orthorhombic Cu3NiTe2Se2 (Cmm2) was studied in HSE06 hybrid DFT, where its highest Γ-point phonon frequency of the simulation cell equals 247.7 cm⁻¹.

tetragonal K2MnI2Cl4 (I4/mmm) was studied in PET-OMat-S (machine-learned potential), where its highest Γ-point phonon frequency of the simulation cell equals 331.0 cm⁻¹.

monoclinic Ru4Co3Ir5 (C2) was studied in MACE-MPA-0 (machine-learned potential), where its highest Γ-point phonon frequency of the simulation cell equals 193.8 cm⁻¹ and its formation energy referenced to the Immm phases of RuCo2 and RuIr2 equals -8.501 meV per atom.

Within PET-OMat-S (machine-learned potential), Sn8Ge4Pb3Si (Pm) is found to have a highest Γ-point phonon frequency of the simulation cell of 285.0 cm⁻¹ and a formation energy referenced to the R-3m phases of Sn2GeSi and Sn2GePb of 2.112 meV per atom.